Calculated properties

According to r2SCAN+rVV10, an orthorhombic (Pca2_1) Hf0.5Zr0.5O2(001) ferroelectric capacitor with O-terminated RuO2(100) electrodes at zero bias (8 cation planes thick, ordered alloy, rutile RuO2 strained to fit the film, abrupt single-domain model, polarization counted from cubic fluorite, with 1/2 O removed for each outermost cation at its top interface, polarized away from the top interface, at the interface that the polarization points away from) (remark: not checked against measurements; the film reconstructed here) has an areal density of contacts from the film's Hf to the electrode's Ru of 7.6 per nm², a shortest length of contacts from the film's Hf to the electrode's Ru of 3.02 Å and a mean length of contacts from the film's Hf to the electrode's Ru of 3.34 Å.